Computed values

Crystal, Case, Functional, Result
one F atom on free-standing graphene with an O-substituted divacancy (4 rim atoms replaced), landing-site geometry, r²SCAN+rVV10, "guest–midplane distance 1.72 Å; Bader net charge Q_F -0.62 e; atomic magnetic moment of F, integrated over the PAW sphere 0.00 μ_B; distance from the guest F to the nearest C atom in the sheet 1.46 Å; maximum atomic displacement in the sheet 0.40 Å; total spin magnetic moment 0.00 μ_B"
"one cadmium atom on an unsupported 1T-PtSe2 monolayer with two selenium vacancies, one on each side, at the closest possible distance", activated state for permeation through the membrane, r²SCAN+rVV10, "distance of the atom from the monolayer mid-plane 0.00 Å; Bader effective charge of Cd, positive for electron loss 0.67 e; Hirshfeld atomic spin moment, Cd 0.00 μ_B; total magnetic moment 0.0 μ_B; r_min(Cd–Pt) 2.49 Å; sheet deformation energy 2.06 eV"